TaPt (space group P4/nmm), +3% biaxial strain in the (100) plane; r²SCAN+D3(BJ); cell volume per atom 16.8 A^3/atom